MgCu2SiSe4 (Pmn2_1), T/K = 300
functional: DFT (r2SCAN)
3rd-order/2nd-order force ratio in percent for thermal displacements with classical statistics: 22
percentage share of four-phonon interactions in the scattering of heat-conducting phonons: 14
percentage of lattice thermal conductivity from wave-like tunnelling: 4

Cr4MnCoS8 (F-43m), T/K = 600
functional: DFT (r2SCAN)
cutoff frequency for 50% of the phonon heat transport: 64 1/cm
cutoff frequency for 90% of the phonon heat transport: 149 1/cm

In2CuPSe2 (I-4m2), T/K = 600
functional: r²SCAN+rVV10
median heat-carrier MFP: 110 nm
median heat-carrier speed: 2.2 km/s
median τ_ph (heat carriers): 57 ps

SrMn3P4O14 (P2_1/c)
functional: r²SCAN+U
average frequency weighted by the Sr partial VDOS: 118 1/cm
average frequency weighted by the Mn partial VDOS: 186 1/cm
average frequency weighted by the P partial VDOS: 641 1/cm
average frequency weighted by the O partial VDOS: 511 1/cm